V3MoN4 (P-6m2) by r2SCAN meta-GGA => phonon-limited resistivity at 300 K along the best direction in r2SCAN 8.74 μΩ cm, ratio of the highest to the lowest resistivity by direction in r2SCAN 1.37, phonon-limited resistivity at 77 K by Ziman's formula 0.28 μΩ cm, rise of the phonon-limited resistivity with temperature at 300 K in r2SCAN 0.518 % per K, Drude lifetime of the electrons at 300 K in r2SCAN 37.1 fs, plasma energy in r2SCAN 3.51 eV
β-germanium nitride (P6₃/m) by HSE06 hybrid DFT => volume 12.3 Å³/atom
KNa₂PO₄ (Pna2₁) by HSE06 hybrid DFT => calculated least direct gap 6.21 eV
Ca₃Y₂C₁₀ (C2/m) by r2SCAN meta-GGA => formation energy -0.23 eV/atom
SrRhSi₃ (I4mm) by r2SCAN meta-GGA => net magnetic moment 0.00 μB/atom
MgIn2Te4 (I-4), wavelength: 430, thickness: 400, diameter: 20, bias: 0.8, gap: HSE06, bands: semilocal by a photodiode's simulation (drift-diffusion, with HSE06's gap and AMSET on r2SCAN's bands) => photodiode bandwidth 36.30 GHz, quantum efficiency at 430 nm 100 %, bandwidth-efficiency product 36.30 GHz, saturation current density 5537.0 A/cm²
Ag2NiTeO6 (Imma) by r2SCAN+U => density 6.63 g/cm³, energy above competing phases 104 meV/atom, states at Fermi level 0.19 per eV per atom
Ba₂CoB₆O₁₂ (R3̄) by r2SCAN+U (remark: the magnetic order is undecided) => net magnetic moment 0.14 μB/atom